First-principles data

TaYMgBaO₆ in F4̄3m, No. 216 by MS2 -> hole effective mass mh* harmonically averaged over directions 1.166 mₑ
Rh₃IrMo₈Nb₄ in Cm, No. 8, -3% biaxial strain in the (001) plane by r²SCAN -> longest Mo–neighbour distance in the first coordination sphere 3.232 angstrom, (001) out-of-plane strain 2.193 %
PtPdMnO₆ in P3̄1c, No. 163, spins ferromagnetic by PBEsol -> net spin moment 0.3 μB per atom
C₁₆H₁₁ClO in P1, No. 1, -0.5% biaxial strain in the (001) plane by r²SCAN+D3(BJ) (remark: doubtful) -> electron effective mass 5.82 mₑ
In2AlGa5P6As2 in Pm by HSE06 -> computed minimum vertical band gap 1.721 eV
Cu₃SrBaO₅ in C2/m, No. 12, C2/m order with 100% unlike pairs by SevenNet-l3i5 (machine-learned potential) -> arithmetic mean of the Voigt and Reuss shear moduli 42.72 GPa, Young's modulus E in the Hill approximation 110.9 GPa, highest Γ-point phonon frequency of the simulation cell 534.5 1/cm, total energy with respect to the Amm2-ordered phase 2.452 meV per atom, polycrystalline Poisson's ratio ν (Hill average) 0.298, longitudinal sound speed in the polycrystalline material 5.128 km/s
Cu₃La₃Sb₄ in I4̄3d, No. 220, +0.75% biaxial strain in the (110) plane by r²SCAN -> strong-absorption onset (α = 10 μm⁻¹) 1.282 eV, reflectance (589 nm) 50.24 %, real refractive index (589 nm) 4.364, 589 nm extinction coefficient 2.512, real refractive index (193 nm) 1.221, 193 nm extinction coefficient 2.106
Zn₂NiSc₃ in P4/mmm, No. 123 by AM05+SOC -> N(E) within ~0.2 eV of EF 0.761 states/eV per atom
calcium carbide in I4/mmm, No. 139, -1.2% biaxial strain in the (110) plane by WC (remark: doubtful) -> electron effective mass 0.42 mₑ
GaB₅P₆ in P3m1, No. 156, +3% biaxial strain in the (10-10) plane by HSE06 -> N(E) within ~0.4 eV of EF 0.037 states/eV per atom
Al₄Cu₂Ti in R3̄m, No. 166 by MACE-MPA-0 (machine-learned potential) -> second-order elastic constant C44 67.18 GPa, polycrystalline Poisson's ratio ν (Hill average) 0.269, longitudinal sound speed in the polycrystalline material 6.630 km/s, isotropic aggregate VS 3.729 km/s, Debye characteristic temperature from elastic data 500.9 K
Pt₅PdFe₃Mn in Pmm2, No. 25, on the lattice of MnFe3PdNi5 by r²SCAN (remark: doubtful: it relaxed to a cell whose proportions differ from the given one's by over 8%) -> N(E) within ~0.2 eV of EF 0.588 states/eV per atom, spin polarization near the Fermi level -26.96 %, arithmetic mean of the Voigt and Reuss shear moduli 144.6 GPa, Young's modulus E in the Hill approximation 394.5 GPa, maximum local spin moment 3.668 Bohr magnetons, polycrystalline Poisson's ratio ν (Hill average) 0.364
AgY₄Mg₃ in P4/mmm, No. 123, on the lattice of Mg3La4Ag by PBEsol -> N(E) within ~0.2 eV of EF 1.179 states/eV per atom
PuGe₂ in C2/c, No. 15, +2.25% uniaxial strain along [001] by PBEsol (remark: doubtful: the cells may differ in a second way, such as a distortion that only some of them made, so their differences needn't come from the stated change) -> N(E) within ~0.4 eV of EF 2.114 states/eV per atom, strain-induced change in total energy 0.942 meV per atom, σ (uniaxial, tension positive) 1.324 GPa
NbTi₃SiC₂ in Cmcm, No. 63 by r²SCAN -> enthalpy of formation -0.9 eV per atom
Al₆CuIr₃ in P3m1, No. 156, on the lattice of Ni3CuAl6 by r²SCAN -> N(E) within ~0.2 eV of EF 0.355 states/eV per atom
Ga₂Zr₂Fe in P4/mbm, No. 127 by PET-OMat-S (machine-learned potential) -> lowest zone-centre optic mode frequency (negative when imaginary) 46.32 1/cm
Zr2B3 in Cmcm, +1% uniaxial strain along [001] by HSE06 -> computed band gap 0.0 eV
SnPdTi₆ in P3̄, No. 147 by r²SCAN -> density 6.294 g/cc, mean nearest-neighbour distance 2.619 angstrom, lattice parameter along the a axis 7.242 angstrom, lattice constant c 8.928 angstrom
YSO in C2/m, Cm order with 54% unlike pairs by HISS (remark: doubtful: it includes the strain energy of another functional's geometry) -> total energy with respect to the Cm configuration with 82% unlike-atom pairs 292.0 meV per atom
TiLaP₂ in R3̄m, No. 166 by PBEsol -> lowest zone-centre optic mode frequency (negative when imaginary) 143.3 1/cm
CuCo₂Ca₂ in Immm, No. 71 by r²SCAN (remark: doubtful: the cell isn't fully relaxed) -> N(E) within ~0.2 eV of EF 0.827 states/eV per atom, spin polarization near the Fermi level -47.66 %, maximum local spin moment 1.825 Bohr magnetons
LaCrH6 in R-3m by HSE06 (remark: not the ground state) -> second-order elastic constant C33 71.91 GPa, second-order elastic constant C44 30.26 GPa, maximum local spin moment 2.227 Bohr magnetons, polycrystalline Poisson's ratio ν (Hill average) 0.242, longitudinal sound speed in the polycrystalline material 5.052 km/s, isotropic aggregate VS 2.948 km/s
V₂Zr₂S₇Se in Cm, No. 8, on the lattice of Zr2Sn2S7Se by HSE06 -> net spin moment 0.2 μB per atom